{"compound": "cubic BP", "space_group": "F4̄3m", "system": "under uniaxial tension along [100], all other stress components relaxed", "method": "r2SCAN", "B-P bond length (most elongated bond of this type) under a tensile strain of 0% [Å]": 1.964, "B-P bond length (most elongated bond of this type) under a tensile strain of 1% [Å]": 1.968, "B-P bond length (most elongated bond of this type) under a tensile strain of 2.5% [Å]": 1.975, "B-P bond length (most elongated bond of this type) under a tensile strain of 5% [Å]": 1.988, "B-P bond length (most elongated bond of this type) under a tensile strain of 7.5% [Å]": 2.002, "B-P bond length (most elongated bond of this type) under a tensile strain of 10% [Å]": 2.018}